P_O (site 2 of 3) in Sr3Hf2O7 (space group Ccce) (site fraction 1/14) was studied in hybrid DFT (HSE06) (remark: doubtful: it includes the strain energy of another functional's geometry), where its substitution energy equals 6.52 eV.